DFT (LDA) gives the (11-20) facet of LaPdGaAl in R3m, rhombohedral (6.4-Å-thick slab) (remark: doubtful: it includes the strain energy of another functional's geometry) a surface energy of 1.41 J/m². DFT (LDA) predicts that the (100) surface of Ca4Rh2Zn3 in C2/m (14.5 Å film) has a work function of 1.45 eV.